formula; symmetry; functional; cell parameter a [Å]; cell length c [Å]; measured
B11 TiAg; P4/nmm; r²SCAN+D4; 2.888; 8.138; a = 4.11 Å (tP4)